Calculated properties

[r2SCAN] MgTi4Pd4Al (space group P4/mmm, tetragonal): theoretical density = 7.14 g cm⁻³, atomization energy per atom = 4.65 eV atom⁻¹, density of states at the Fermi level = 0.609 per eV per atom
[r2SCAN] CsRb2UF7 (space group P4/mbm, tetragonal): theoretical density = 4.89 g cm⁻³, signed distance to the hull of all other phases (positive above) = 76 meV per atom, atomization energy per atom = 4.69 eV atom⁻¹
[r2SCAN] chalcopyrite CuGaSe2: theoretical density = 5.55 g cm⁻³, signed distance to the hull of all other phases (positive above) = -42 meV per atom, atomization energy per atom = 3.52 eV atom⁻¹; vs experiment: density = 5.56 g/cm³ (chalcopyrite), cohesive energy = 3.456 eV per atom (heat of atomization)
[PBE] TiMnP (space group P-62m, hexagonal): theoretical density = 5.90 g cm⁻³, signed distance to the hull of all other phases (positive above) = -99 meV per atom, atomization energy per atom = 5.26 eV atom⁻¹, density of states at the Fermi level = 0.60 per eV per atom
[r2SCAN] KBa2Tl (space group Fm-3m): theoretical density = 4.84 g cm⁻³, signed distance to the hull of all other phases (positive above) = 146 meV per atom, atomization energy per atom = 1.91 eV atom⁻¹, density of states at the Fermi level = 0.65 per eV per atom
[r2SCAN] HfZr4Sb4 (space group P-31m, trigonal): theoretical density = 8.59 g cm⁻³, signed distance to the hull of all other phases (positive above) = 31 meV per atom, atomization energy per atom = 5.09 eV atom⁻¹, density of states at the Fermi level = 0.70 per eV per atom
[r2SCAN] MgCr3HfN5 (space group P-1, triclinic): theoretical density = 7.35 g cm⁻³, signed distance to the hull of all other phases (positive above) = 4 meV per atom, atomization energy per atom = 5.43 eV atom⁻¹
[PBE] LaVN2 (space group P4/nmm): theoretical density = 6.61 g cm⁻³, signed distance to the hull of all other phases (positive above) = 117 meV per atom, atomization energy per atom = 6.16 eV atom⁻¹, density of states at the Fermi level = 0.57 per eV per atom
[r2SCAN] Cs2Li4IrO6 (space group P-3m1): theoretical density = 5.62 g cm⁻³, signed distance to the hull of all other phases (positive above) = 104 meV per atom, atomization energy per atom = 3.97 eV atom⁻¹
[r2SCAN+rVV10] NH4WCl4 (space group C2, monoclinic): theoretical density = 3.63 g cm⁻³, atomization energy per atom = 3.59 eV atom⁻¹
[r2SCAN] Na2HgHfF8 (space group I-4): theoretical density = 6.00 g cm⁻³, signed distance to the hull of all other phases (positive above) = 24 meV per atom, atomization energy per atom = 4.46 eV atom⁻¹
[r2SCAN+U] CrWO4 (space group Cmmm, orthorhombic): theoretical density = 7.76 g cm⁻³, signed distance to the hull of all other phases (positive above) = -28 meV per atom